DFT results

Calculations on Nb8Zn (I4/mmm) with r2SCAN yield a resistivity–mean free path product along the worst axis of 14.5 ×10⁻¹⁶ Ω m².
With r2SCAN, we obtain for Ca3Pd2Ga7 (R-3m) a resistivity–mean free path product along the worst axis of 15.7 ×10⁻¹⁶ Ω m².
Calculations on SnTe2 (Pbca) with r²SCAN+rVV10 yield a resistivity–mean free path product along the worst axis of 121 ×10⁻¹⁶ Ω m².
With r2SCAN, we obtain for ScZr3Al8 (P3m1) a resistivity–mean free path product along the worst axis of 29.4 ×10⁻¹⁶ Ω m².
Calculations on Y2Mg2Cu3 (C2/m) with r2SCAN yield a resistivity–mean free path product along the worst axis of 30.7 ×10⁻¹⁶ Ω m².
Calculations on Zr2Co (Cmcm) with r2SCAN yield a resistivity–mean free path product along the worst axis of 18.5 ×10⁻¹⁶ Ω m².
Calculations on CoCuSb (P4/nmm) with r2SCAN yield a resistivity–mean free path product along the worst axis of 24.8 ×10⁻¹⁶ Ω m² and a charge-current spin polarization P_j of 80 %.
Calculations on HfNiGe2 (P4/nmm) with r2SCAN yield a resistivity–mean free path product along the worst axis of 22.7 ×10⁻¹⁶ Ω m².
With r2SCAN, we obtain for Zr5Ge2 (C2/c) a resistivity–mean free path product along the worst axis of 33.1 ×10⁻¹⁶ Ω m².
Calculations on ZrPd9Au2 (P4/mmm) with r2SCAN yield a resistivity–mean free path product along the worst axis of 14.7 ×10⁻¹⁶ Ω m².
Calculations on Fe14ZnAl (P4/mmm) with r2SCAN yield a resistivity–mean free path product along the worst axis of 11.0 ×10⁻¹⁶ Ω m² and a charge-current spin polarization P_j of 68 %.
Calculations on BaRh2GeAs (I4mm) with r2SCAN yield a resistivity–mean free path product along the worst axis of 33.9 ×10⁻¹⁶ Ω m².